Calculated properties

Task: estimate the r²SCAN+rVV10 result for m-HfO₂(-111) with 2.3 terminal and 2.3 bridging OH nm⁻², after Br substitution of 4.6 OH nm⁻² (1.31 nm² supercell).
Answer: Q_Bader (mean) of added Br bound to 2 Hf -0.65 e and average Br-Hf distance for added Br with 2 bonded Hf neighbors 2.799 Å